DFT results

| Compound | Space group | Functional | Result |
|---|---|---|---|
| cobalt gallate (CoGa2O4) | P4122, No. 91 | hybrid DFT (HSE06) | sizes of the largest moments within atomic spheres (Co) 2.61 μB |
| Pt5SiSb | P4/mmm, No. 123 | DFT (r2SCAN) | shear modulus 25.5 GPa; Young's modulus 73.4 GPa; Poisson ratio 0.44; density 16.5 g/cm³; hydrostatic bulk modulus 209 GPa; universal anisotropy index 31 |
| Sc-Pd-Cu compound Sc3Pd2Cu | P-3m1, No. 164 | DFT (r2SCAN) | plasma frequency 5.21 eV; rms Fermi velocity 5.29 ×10⁵ m/s; resistivity times mean free path 10.0 ×10⁻¹⁶ Ω m²; lowest plasma frequency 5.12 eV; highest plasma frequency 5.25 eV; resistivity times mean free path along best axis 9.76 ×10⁻¹⁶ Ω m² |
| C14H10Au2CuN6 | P21/c, No. 14 | hybrid DFT (HSE06) | theoretical least direct gap 3.96 eV; theoretical band gap with spin-orbit coupling 3.95 eV |
| SrAg3Ga9 | C2/m | DFT (r2SCAN) | field gradient Vzz (Sr) 1.13 ×10²¹ V/m²; field gradient's asymmetry (Sr) 0.57; quadrupole coupling size (Sr) 8.33 MHz; highest NQR line (Sr) 1.35 MHz |
| CaPd5Ga2 | Immm | DFT (r2SCAN) | colour CIELAB (L*) 81; colour CIELAB (a*) 0.00; colour CIELAB (b*) 0.00; colour CIELAB (C*) 0.00 |
| Pt2MnAl | P4/mmm | DFT (r2SCAN) | states at Fermi level with spin-orbit coupling 0.20 per eV per atom; cohesive energy with spin-orbit coupling 5.18 eV/atom |
| calcium lanthanum platinum oxide Ca2LaPtO6 | P21/c, No. 14 | DFT (r2SCAN) | mean Bader charge (Ca) 1.60 e; mean Bader charge (La) 2.09 e; mean Bader charge (Pt) 1.81 e; mean Bader charge (O) -1.18 e |